First-principles data

Hf₄Co₇Ge₆ (space group Im3̄m), -0.75% (110) biaxial strain / DFT (PBE) / theoretical density: 10.89 g/cm³ / average nearest-neighbour interatomic distance: 2.495 Å / shortest Ge–X distance (X in the first shell): 2.409 Å / longest Ge bond length in the first coordination shell: 2.485 Å
ordered Hf₀.₅Zr₀.₅N (space group Pmmn) / DFT (PBEsol) / theoretical density: 10.66 g/cm³ / average nearest-neighbour interatomic distance: 2.255 Å